Compound & Space group & Case & Functional & Remark & Surface energy [J/m²] \\
\hline
Pt6CaB2 & P6/mmm & (10-11) surface, slab thickness = 10.8 Å & r2SCAN meta-GGA & - & 1.76 \\
Ir2Zn2B & P4/mbm & (100) surface, 11.3 Å film & MS-PBEl & doubtful: it includes the strain energy of another functional's geometry & 2.48 \\
BaMgBiF & P4/nmm & (100) surface, 11.6 Å film & HSE06 hybrid DFT & - & 0.58 \\
V4Ru3Co & P4/mmm & (110) surface, 4.2 Å film & r2SCAN meta-GGA & doubtful & 2.54 \\
SnNiSc & F-43m & (110) surface, slab thickness = 6.5 Å & DFT (PBEsol) & - & 1.49 \\
Sc4CN & C2/m & (010) surface, 6.5 Å film & MACE-MPA-0 (machine-learned potential) & - & 1.55 \\
Pd2ZrBaSb2 & P-3m1 & (11-20) surface, slab thickness = 9.1 Å & PET-OMAD-S (machine-learned potential) & - & 0.95 \\
AuRuTa & I4mm & (110) surface, slab thickness = 7.0 Å & r2SCAN meta-GGA & - & 2.01 \\
HfZrSbAs & P-6m2 & (11-20) surface, 9.7 Å film & SCAN+rVV10 & doubtful: it includes the strain energy of another functional's geometry & 1.67 \\
MgCs2Cl4 & I4/mmm & (100) surface, slab thickness = 10.1 Å & N12-SX & doubtful: it includes the strain energy of another functional's geometry & 0.18 \\
CoTiP & Pnma & (010) surface, slab thickness = 5.3 Å & DFT-LDA & doubtful: it includes the strain energy of another functional's geometry & 3.12 \\
Ir2TbB2 & Fddd & (010) surface, slab thickness = 4.6 Å & DFT (PBEsol) & - & 2.07 \\